Computed values

With DD-RSH-CAM with spin-orbit coupling, we obtain for MoN$_2$ (molybdenum dinitride) (No. 187) a calculated excess of the least direct gap over the band gap by DD-RSH-CAM of 0.45 eV. Calculations on Sr$_3$Ga$_3$Ge$_2$TaO$_{14}$ (No. 150) with DD-RSH-CAM with spin-orbit coupling yield a calculated excess of the least direct gap over the band gap by DD-RSH-CAM of 0.08 eV. With DD-RSH-CAM with spin-orbit coupling, we obtain for wurtz-stannite Ag$_2$CdGeS$_4$ a calculated excess of the least direct gap over the band gap by DD-RSH-CAM of 0.00 eV. Calculations on InPF$_6$ (No. 148) with DD-RSH-CAM with spin-orbit coupling yield a calculated excess of the least direct gap over the band gap by DD-RSH-CAM of 0.17 eV. With DD-RSH-CAM with spin-orbit coupling, we obtain for ordered Hg$_{0.2}$Cd$_{0.8}$Te (No. 82) a calculated excess of the least direct gap over the band gap by DD-RSH-CAM of 0.00 eV. With DD-RSH-CAM with spin-orbit coupling, we obtain for ilmenite-type magnesium metagermanate a calculated excess of the least direct gap over the band gap by DD-RSH-CAM of 0.11 eV. Calculations on Cu$_2$HgSiSe$_3$S (No. 8) with DD-RSH-CAM with spin-orbit coupling yield a calculated excess of the least direct gap over the band gap by DD-RSH-CAM of 0.00 eV. With DD-RSH-CAM with spin-orbit coupling, we obtain for Sr$_3$Sc(BO$_3$)$_3$ (No. 148) a calculated excess of the least direct gap over the band gap by DD-RSH-CAM of 0.07 eV.